First-principles data

compound, space group, case, functional, remark, surface energy [J/m2]
RhIr₂Cr (010) surface, #40, 9.3-Å-thick slab, DFT-PBEsol, -, 3.08
Pd₂Ge₃ (001) surface, #62, 12.6-Å-thick slab, PET-OMat-S (machine-learned potential), -, 0.86
PdTe5, P2/m, "(100) surface, 15.3 Å film", DFT-PBEsol, -, 0.36
Ga₈Cu₃Pd₂ (010) surface, #65, 18.4-Å-thick slab, PET-OMat-S (machine-learned potential), -, 0.86
MnFe2Ni, P3m1, "(11-20) surface, 6.1 Å film", DFT-PBEsol, "doubtful: the cells may differ in a second way, such as a distortion that only some of them made, so their differences needn't come from the stated change", 3.09
Al₃Co (0001) surface, #194, 3.7-Å-thick slab, DFT-r2SCAN, -, 1.82
Mo2RuTe4, P-1, "(001) surface, 14.1 Å film", LAK, doubtful: it includes the strain energy of another functional's geometry, 0.20
In₂Cs₂As₂O (010) surface, #12, 10.8-Å-thick slab, DFT-HSE06, -, 0.43